First-principles data

BaLa4Mg2O10Sr [I422] by PBEsol → elastic constant C33 199.9 GPa, elastic constant C44 56.44 GPa, Poisson's ratio (Hill average) 0.282, longitudinal speed of sound in a polycrystal 5.538 km/s, transverse speed of sound in a polycrystal 3.053 km/s, elastic Debye temperature 412.2 K
HgMgP4Si2 [I-4] by r2SCAN → elastic constant C33 108.8 GPa, elastic constant C44 56.74 GPa, Poisson's ratio (Hill average) 0.284, longitudinal speed of sound in a polycrystal 5.881 km/s, transverse speed of sound in a polycrystal 3.232 km/s, elastic Debye temperature 389.1 K
Rb2SeF4Br2 [I4/mmm] by vdW-DF3-opt2 → elastic constant C33 32.84 GPa, elastic constant C44 1.30 GPa, Poisson's ratio (Hill average) 0.404, longitudinal speed of sound in a polycrystal 2.542 km/s, transverse speed of sound in a polycrystal 1.021 km/s, elastic Debye temperature 117.1 K
AsCsSTe [R3m] by LDA → elastic constant C33 82.86 GPa, elastic constant C44 24.52 GPa, Poisson's ratio (Hill average) 0.276, longitudinal speed of sound in a polycrystal 3.672 km/s, transverse speed of sound in a polycrystal 2.042 km/s, elastic Debye temperature 220.5 K